{"formula": "SiH3(NMe2) adsorbed on zinc-blende ZnS(110), with one H2S for each top Zn, a third of them split into SH and H", "case": "adsorbed as the whole molecule, 0.82 per square nanometre", "xc": "r2SCAN+rVV10", "remark": "the surface is metastable, as it has a lower form; at best metastable, as a reacted form is lower in r2SCAN+rVV10", "smallest H-acceptor separation among surface-donated S-H···N hydrogen bonds [Å]": 1.65, "largest Δr(Si–N) upon adsorption [Å]": 0.035, "largest Δr(Si–H) upon adsorption [Å]": -0.016, "largest Δr(C–N) upon adsorption [Å]": 0.015}